{"compound": "TiSnPb2O6", "space_group": "I4/m", "method": "r2SCAN", "enthalpy of formation [eV/atom]": -2.08}
{"compound": "WHfS2Se2", "system": "2D form", "method": "PW91", "DOS near EF (about ±0.2 eV) [states/eV per atom]": 0.536}
{"compound": "Hf3S4Se2", "space_group": "P-3m1", "system": "+0.75% shear strain between [0001] and [1-100]", "method": "PBE+D3(BJ)", "strain energy per atom [meV/atom]": 0.048, "τ_shear [GPa]": 0.101}
{"compound": "NiMn2Fe2", "space_group": "I4mm", "method": "PBEsol", "remark": "not the ground state", "total magnetic moment per atom [μB per atom]": 1.54}
{"compound": "Nb5Ti3N8", "space_group": "P2/m", "system": "-2% uniaxial strain along [010]", "method": "MACE-MPA-0 (machine-learned potential)", "V/N [Å^3/atom]": 10.3}
{"compound": "cubic FeLaO3", "space_group": "Pm-3m", "system": "at 6 GPa", "method": "LAK", "DOS near EF (about ±0.2 eV) [states/eV per atom]": 0.230, "spin polarisation of the electronic states near the Fermi level [%]": -18.98}
{"compound": "α-NaS", "space_group": "P-62m", "system": "-3% uniaxial strain along [1-100]", "method": "PBE", "a [Å]": 7.522, "length of lattice vector c [Å]": 5.405, "volumetric mass density [g/cm^3]": 2.030, "average nearest-neighbour interatomic distance [Å]": 2.513, "minimum first-shell distance around Na [Å]": 2.828, "distance from Na to its farthest first-shell neighbor [Å]": 2.966, "experimental value": "unstrained NaS (α, Na2O2 type, P-62m): a = 7.629, c = 5.394 Å (X-ray diffraction), density 2.01 g/cm³"}
{"compound": "cattierite (CoS2)", "system": "no spin", "method": "PBEsol", "ΔE vs. the FM-initialized calculation [meV per Co atom]": 7.09}
{"compound": "ordered Mg0.25Hg0.25Zn0.5Te", "space_group": "P-4m2", "method": "PBE+D3", "hole effective mass (harmonic mean over directions) [m_0]": 0.195}
{"compound": "AlLaCaO4", "space_group": "I4mm", "system": "+3% biaxial strain in the (110) plane, other dimensions held", "method": "PBE", "average nearest-neighbour interatomic distance [Å]": 2.119, "minimum first-shell distance around O [Å]": 1.907, "distance from O to its farthest first-shell neighbor [Å]": 2.372}
{"compound": "BiLiCs2I6", "space_group": "P4/mmm", "method": "PET-OMat-S (machine-learned potential)", "wavenumber of the lowest-lying optical phonon at the Brillouin zone centre (negative if imaginary) [1/cm]": -52.98}
{"compound": "TiWO4", "space_group": "Cmmm", "method": "PBE", "V/N [Å^3/atom]": 11.1}
{"compound": "In2Ga3AlP6", "space_group": "Cm", "system": "+1.6% biaxial strain in the (100) plane", "method": "GFN1-xTB (tight binding)", "V/N [Å^3/atom]": 23.8}
{"compound": "Al2GaAs3", "space_group": "P3m1", "system": "on the lattice of GaAl2P3", "method": "HSE06@PBE", "calculated min. direct gap [eV]": 2.648}
{"compound": "ReMoS2Te2", "space_group": "P-6m2", "method": "PBE+D3(BJ)", "V/N [Å^3/atom]": 20.8}
{"compound": "ordered MgS0.5Se0.375Te0.125", "space_group": "P3m1", "system": "+2.25% biaxial strain in the (0001) plane", "method": "PBEsol+D3", "calculated energy band gap [eV]": 1.29}
{"compound": "GaIn2Sb3", "space_group": "I-4m2", "method": "PBE", "enthalpy of formation [eV/atom]": -0.12}
{"compound": "TlRbBr4", "space_group": "P2_1/c", "method": "PBEsol", "enthalpy of formation [eV/atom]": -1.03}
{"compound": "RuZrSi", "space_group": "P-62m", "system": "-3% biaxial strain in the (0001) plane", "method": "PBE", "relative change in the (0001) interplanar spacing [%]": 3.456}
{"compound": "SnSi2C3", "space_group": "I-4m2", "system": "-1.2% biaxial strain in the (001) plane", "method": "LDA", "me* [m_0]": 0.28}
{"compound": "ordered Ga0.2Al0.8P0.6As0.4", "space_group": "Imm2", "system": "+2% biaxial strain in the (001) plane", "method": "PBE", "V/N [Å^3/atom]": 22.3}
{"compound": "AlScGaN3", "space_group": "I4mm", "method": "PET-OMat-S (machine-learned potential)", "shear modulus (VRH average) [GPa]": 141.7, "modulus of elasticity (Hill average) [GPa]": 346.9, "elastic constant C11 [GPa]": 418.5, "elastic constant C12 [GPa]": 40.01, "elastic constant C13 [GPa]": 156.9, "elastic constant C33 [GPa]": 344.6}
{"compound": "TaLaBa2O6", "space_group": "Fm-3m", "method": "HSE06", "calculated min. direct gap [eV]": 4.988}
{"compound": "Cu2MgO3", "space_group": "Cmc2_1", "method": "PBEsol", "total magnetic moment per atom [μB per atom]": 0.25}